First-principles data

Task: estimate the HSE06 + Boltzmann transport with a constant mean free path result for CaCu₉Cd₂ (P4/mbm) (r2SCAN-relaxed structure) (remark: the same calculation in r2SCAN missed its lab check).
Answer: Hall carrier concentration nH at 295 K (from the magnitude of the mean RH) 5.01 ×10²² cm⁻³ and Hall mobility at 295 K normalized to a 1 nm mean free path 1.14 cm²/Vs